Simulation summary

We ran DFT (r2SCAN) on an In atom (bonded to 5 O at 2.09 to 2.20 Å) in amorphous InGaZnO4 of low density (5.24 g/cm³) (defect-free, quenched sample 5) (remark: such values missed their lab check, which had only other elements; a learned potential made the glass) and found that its ¹¹⁵In quadrupolar coupling constant C_Q is -223 MHz and its η_Q is 0.62.